Calculated properties

BaSr5SSe3Te2 [Cm], -2.4% uniaxial strain along [100] by DFT (r2SCAN) (remark: without LO-TO splitting) -> ω_max(Γ) 191 1/cm
thionyl fluoride (SOF2) [P1] by PET-OMat-S+D3(BJ) (machine-learned potential) (remark: without LO-TO splitting) -> ω_max(Γ) 1236 1/cm
Mg3Ga [Pm-3m] by HSEsol (remark: without LO-TO splitting) -> ω_max(Γ) 276 1/cm
CuAl2-type iron digermanide, -2.4% uniaxial strain parallel to [001] by hybrid DFT (HSE06) (remark: doubtful; without LO-TO splitting) -> ω_max(Γ) 317 1/cm
In3AlAs2Sb2 [P3m1], +1% uniaxial strain parallel to [0001] by DFT (r2SCAN) (remark: without LO-TO splitting) -> ω_max(Γ) 333 1/cm
TaRu3Ga2 [P4/mmm] by PET-MAD-S 1.6 (machine-learned potential) (remark: without LO-TO splitting) -> ω_max(Γ) 242 1/cm
HgCd4S2Te3 [R3m] by Stillinger-Weber (force field) (remark: without LO-TO splitting) -> ω_max(Γ) 343 1/cm
NbFeCoSi [F-43m] by BEEF-vdW (remark: without LO-TO splitting) -> ω_max(Γ) 288 1/cm
In2GaAlSb4 [P-4m2] by DFT-PBEsol (remark: without LO-TO splitting) -> ω_max(Γ) 308 1/cm
Sn3PtS6Se2 [P3m1], -2.4% uniaxial strain parallel to [11-20] by rVV10 (remark: without LO-TO splitting) -> ω_max(Γ) 333 1/cm
GaAl5P5As [Cm], +1% biaxial strain in the (001) plane by DFT (r2SCAN) (remark: without LO-TO splitting) -> ω_max(Γ) 443 1/cm
SrMg5As4 [P-3m1] by PET-OMAD-S (machine-learned potential) (remark: without LO-TO splitting) -> ω_max(Γ) 278 1/cm
Ti2IrSi5 [C222] by DFT-PBEsol (remark: without LO-TO splitting) -> ω_max(Γ) 428 1/cm
Sb4BNAs4 [I-4] by hybrid DFT (HSE06) (remark: without LO-TO splitting) -> ω_max(Γ) 632 1/cm
YAg [Cmcm] by BEEF-vdW (remark: without LO-TO splitting) -> ω_max(Γ) 142 1/cm
TaRu2Pt [I-4m2] by DFT-PBEsol (remark: without LO-TO splitting) -> ω_max(Γ) 214 1/cm